Simulation summary

Q: What does HSE06 ΔSCF on r2SCAN+rVV10 geometries give for a Nb atom (in Cl2Nb; bonded to 2 Cl, and to 3 Si of the surface) of reacted NbCl5 (split into Cl2Nb (on Si) and 3 × Cl (on Si)) on bare (100)-oriented silicon surface with asymmetric dimers in a primitive (2×2) pattern (surface concentration Γ = 0.85 nm⁻²) (remark: not checked against measurements; other products may be lower; less sure, as electrons probably drifted into a level that the hole pulls down; less sure for a transition metal in a compound)?
A: The Nb 3d5/2 binding energy shift relative to Nb bonded to 5 Cl in gas-phase NbCl5 is -5.29 eV.

Q: What does PBEsol ΔSCF on r2SCAN+rVV10 geometries give for a Nb atom (bonded to 4 N) of gaseous (tert-butylimido)tris(diethylamido)niobium (Nb(NtBu)(NEt2)3) (isolated molecular species) (remark: its lab check passed, but lacked some of these elements; less sure for a transition metal in a compound)?
A: The Nb 3d5/2 binding energy shift relative to Nb bonded to 5 Cl in gas-phase NbCl5 is -4.77 eV.

Task: estimate the HSE06 ΔSCF on r2SCAN+rVV10 geometries result for a Nb atom (bonded to 5 Cl, and to O of the surface) of intact adsorbed NbCl5 on amorphous Al2O3 with 7.2 OH per nm² (coverage 0.90 per nm²) (remark: not checked against measurements; one small patch, and a learned potential made the glass; the surface is metastable, as it has a lower form; less sure, as electrons probably drifted into a level that the hole pulls down; less sure for a transition metal in a compound).
Answer: Nb 3d5/2 binding energy shift relative to Nb bonded to 5 Cl in gas-phase NbCl5 -1.52 eV